With PET-MAD-S 1.6 (machine-learned potential), we obtain for HgAu2GeTe4 (#121) (remark: without LO-TO splitting) a highest zone-center phonon frequency of 201 cm⁻¹.